Simulation summary

Ga₂AlAs₃ (P3m1, #156), +1.2% isotropic strain within the (0001) plane
functional: hybrid DFT (HSE06)
strain normal to the (0001) plane: -0.450 %

Sc₃As₂S (P3̄m1, #164), +2.4% isotropic strain within the (0001) plane
functional: DFT (r2SCAN)
strain normal to the (0001) plane: -1.701 %

ScI₃ (R3̄, #148), -1.5% isotropic strain within the (0001) plane
functional: r²SCAN+D3(BJ)
strain normal to the (0001) plane: 0.571 %

LiSrZnF₆ (P312, #149), +1.5% isotropic strain within the (0001) plane
functional: DFT (r2SCAN)
strain normal to the (0001) plane: -1.564 %